DFT results

non-crystalline In-Zn oxide of metal composition In:Zn = 2:1, O atom (bonded to 1 In and 2 Zn; to 1 In and 3 Zn without the defect; 2.89 Å from the defect) at interstitial H (charge +1; as a hydroxyl; nearest metals In at 2.6 Å, In at 2.6 Å, Zn at 2.7 Å, Zn at 2.8 Å and Zn at 3.0 Å)
functional: r²SCAN
remark: not checked against measurements; a learned potential made the glass; includes a lasting rearrangement of the glass; without the cell's charged background, about 0.2 eV higher per unit of positive charge; with the core hole its sign may differ
initial-state O 1s binding-energy shift (relative to its element's mean in the defect-free film): -0.44 eV
initial-state O 1s binding-energy shift (relative to the same atom without the defect): -0.51 eV

SiH₄ on hydroxylated α-Al₂O₃(0001) with 15.3 bridging OH per nm², intact molecule, surface coverage 0.73 nm^-2
functional: r2SCAN+rVV10
shortest nonbonded distance from adsorbate Si to surface O: 2.96 Å
largest change in Si-H bond length on adsorption: 0.006 Å